* Tb3Co7Be2 (space group R-3m): PBEsol, harmonic lowest optical phonon at Γ (negative if imaginary) by PBEsol 76 cm⁻¹, highest phonon at Γ without the LO shift by PBEsol 550 cm⁻¹, lowest phonon among the waves that double the cell (negative if imaginary) by PBEsol 45 cm⁻¹, most imaginary phonon (negative, or 0 if there is none) by PBEsol 0 cm⁻¹, top of the phonon spectrum by PBEsol 550 cm⁻¹, mean phonon frequency by PBEsol 207 cm⁻¹
* orthorhombic TiCaO3 (space group #62): PBEsol, harmonic lowest optical phonon at Γ (negative if imaginary) by PBEsol 33 cm⁻¹, highest phonon at Γ without the LO shift by PBEsol 798 cm⁻¹, lowest phonon among the waves that double the cell (negative if imaginary) by PBEsol 62 cm⁻¹, most imaginary phonon (negative, or 0 if there is none) by PBEsol 0 cm⁻¹, top of the phonon spectrum by PBEsol 798 cm⁻¹, mean phonon frequency by PBEsol 338 cm⁻¹
* CuNaGe (space group #139): PBEsol, harmonic lowest optical phonon at Γ (negative if imaginary) by PBEsol 60 cm⁻¹, highest phonon at Γ without the LO shift by PBEsol 250 cm⁻¹, top of the phonon spectrum by PBEsol 274 cm⁻¹
* NbAg2KSe4 (space group #40), element: Ag: PBEsol, harmonic lowest optical phonon at Γ (negative if imaginary) by PBEsol -24 cm⁻¹, highest phonon at Γ without the LO shift by PBEsol 313 cm⁻¹, lowest phonon among the waves that double the cell (negative if imaginary) by PBEsol -26 cm⁻¹, most imaginary phonon (negative, or 0 if there is none) by PBEsol -26 cm⁻¹, top of the phonon spectrum by PBEsol 317 cm⁻¹
* Y5Pt3 (space group P63/mcm): PBEsol, harmonic lowest optical phonon at Γ (negative if imaginary) by PBEsol -35 cm⁻¹, highest phonon at Γ without the LO shift by PBEsol 225 cm⁻¹, lowest phonon among the waves that double the cell (negative if imaginary) by PBEsol -34 cm⁻¹, most imaginary phonon (negative, or 0 if there is none) by PBEsol -35 cm⁻¹, top of the phonon spectrum by PBEsol 227 cm⁻¹
* Li2Pt (space group P6/mmm): PBEsol, harmonic lowest optical phonon at Γ (negative if imaginary) by PBEsol -37 cm⁻¹, highest phonon at Γ without the LO shift by PBEsol 502 cm⁻¹, lowest phonon among the waves that double the cell (negative if imaginary) by PBEsol 44 cm⁻¹, top of the phonon spectrum by PBEsol 512 cm⁻¹